{"formula": "YZrN2", "sg": "R-3m, rhombohedral", "case": "Ti_{Zr}, 1 in 7", "xc": "DFT-PBEsol", "substitution energy [eV]": 0.75}
{"formula": "Mg2SiO4", "sg": "Cmc21, orthorhombic", "case": "H_{O} (site 1 of 4), 1 in 24", "xc": "DFT-PBEsol", "substitution energy [eV]": 6.92}
{"formula": "Y3Tl", "sg": "R-3m, rhombohedral", "case": "Hg_{Tl}, under +0.75% of biaxial strain in the (111) plane, 1 in 9", "xc": "DFT-PBEsol", "substitution energy [eV]": 0.08}
{"formula": "rocksalt ZrC", "sg": "Fm-3m, cubic", "case": "Ca_{Zr}, 1 in 16", "xc": "r²SCAN+D3(BJ)-ATM", "substitution energy [eV]": 4.41}
{"formula": "Mg2ScPd2", "sg": "P-3m1", "case": "Cu substituting for Mg, 1 in 12", "xc": "DFT-HSE06", "substitution energy [eV]": 0.78}
{"formula": "beta-MoGe2", "case": "Ta_{Ge}, 1 in 18", "xc": "r²SCAN+SOC", "remark": "doubtful: it includes the strain energy of another functional's geometry", "substitution energy [eV]": 1.11}
{"formula": "skutterudite IrAs3", "case": "P_{As}, 1 in 24", "xc": "DFT-HSE06", "substitution energy [eV]": -0.15}
{"formula": "BaYCuTe3", "sg": "Cmcm", "case": "Br substituting for Te (6-fold site), 1 in 18", "xc": "r²SCAN+rVV10", "substitution energy [eV]": -0.18}
{"formula": "ScCuHfS4", "sg": "Imma, orthorhombic", "case": "P_{S} (next to 1 Cu, 1 Hf and 2 Sc), 1 in 16", "xc": "rVV10", "remark": "doubtful: it includes the strain energy of another functional's geometry", "substitution energy [eV]": 2.48}
{"formula": "PdCo3SiGe3", "sg": "Cm, monoclinic", "case": "Pt_{Pd}, 1 in 4", "xc": "DFT-r2SCAN", "substitution energy [eV]": -0.16}
{"formula": "rutile VO2", "sg": "P42/mnm", "case": "Sn substituting for V, 1 in 8", "xc": "DFT-r2SCAN", "substitution energy [eV]": 2.78}
{"formula": "Ba5Ga5Sn", "sg": "P-6m2, hexagonal", "case": "As_{Sn}, 1 in 4", "xc": "DFT-PBEsol", "substitution energy [eV]": -0.72}
{"formula": "Ta2Mo", "sg": "C2/m, monoclinic", "case": "W_{Mo}, 1 in 12", "xc": "vdW-DF-cx", "remark": "doubtful: it includes the strain energy of another functional's geometry", "substitution energy [eV]": 0.16}
{"formula": "NiTa2O6", "sg": "P42/mnm, tetragonal", "case": "vanadium dopant on a tantalum site, 1 in 8", "xc": "OFR2", "remark": "doubtful: it includes the strain energy of another functional's geometry", "substitution energy [eV]": 2.10}
{"formula": "La2TiIr3Si4", "sg": "C222, orthorhombic", "case": "As_{Si} (site 2 of 3), 1 in 12", "xc": "PET-OMAD-S (machine-learned potential)", "substitution energy [eV]": 0.53}
{"formula": "trigonal Se", "case": "Sb_{Se}, 1 in 27", "xc": "DFT-r2SCAN", "remark": "doubtful: it includes the strain energy of another functional's geometry", "substitution energy [eV]": 0.25}
{"formula": "MgY2Te4", "sg": "I41/amd", "case": "Bi substituting for Mg, 1 in 4", "xc": "DFT-HSE06", "remark": "doubtful: it includes the strain energy of another functional's geometry", "substitution energy [eV]": 3.09}
{"formula": "AgInSe2", "sg": "R-3m, rhombohedral", "case": "W_{In}, 1 in 7", "xc": "r²SCAN+rVV10+SOC", "remark": "doubtful: it includes the strain energy of another functional's geometry", "substitution energy [eV]": 2.42}
{"formula": "CdI2-type ZrTe2", "case": "Y_{Zr}, 1 in 9", "xc": "r²SCAN+D3(BJ)", "substitution energy [eV]": -0.74}
{"formula": "Ga2AlAsSb2", "sg": "Pm", "case": "In substituting for Ga (site 1 of 4), 1 in 8", "xc": "PET-OMAD-S (machine-learned potential)", "substitution energy [eV]": 0.38}
{"formula": "SnSbAs2", "sg": "R3m", "case": "Pb substituting for Sb, 1 in 7", "xc": "r²SCAN+rVV10", "substitution energy [eV]": -0.18}
{"formula": "NiAs-type TiS", "case": "Cu_{Ti}, 1 in 18", "xc": "DFT-HSE06", "remark": "doubtful: it includes the strain energy of another functional's geometry", "substitution energy [eV]": 2.81}
{"formula": "YHfZn2", "sg": "P4/mmm, tetragonal", "case": "Li_{Zn}, 1 in 16", "xc": "DFT-r2SCAN", "substitution energy [eV]": 0.98}
{"formula": "InAl3PAs3", "sg": "Pmm2, orthorhombic", "case": "Zn_{Al} (site 3 of 3), 1 in 12", "xc": "DFT-PBEsol", "substitution energy [eV]": 1.18}